Simulation summary

Compound & Symmetry & Case & Functional & Remark & P 2p binding energy shift with respect to the pristine bulk [eV] \\
\hline
zinc-blende gallium phosphide & F$\bar{4}$3m & Zr$_{\mathrm{Ga}}$, charge +1, atom: P with 3 Ga at 2.38 Å and 1 Zr at 2.51 Å, 2.5 Å from the defect & PBEsol ΔSCF on r²SCAN geometries & such values missed their lab check, which had only other elements; one k-point can split like atoms by about 0.3 eV & 0.10 \\